First-principles data

NaSH [P2$_1$/m]; r2SCAN+rVV10; ε$_{STH}$ − ε$_{VBM}$: 1.97 eV; self-trapping energy for holes: 0.40 eV
lithium cadmium tin telluride Li$_2$CdSnTe$_4$ [I$\bar{4}$]; HSE06+D3; mean atomic volume: 31 Å³/atom